First-principles data

cubic BaTiO3 (Pm-3m), started as Pm-3m
functional: GGA-PBE
bulk modulus: 163 GPa
experimental value: bulk modulus 200 GPa (cubic perovskite)